formula & symmetry & case & functional & calculated Eg [eV] \\
\hline
anti-CdI2-type Ti2O & P-3m1 & (10-11) surface, 11.4 Å film & r²SCAN & 0.00 \\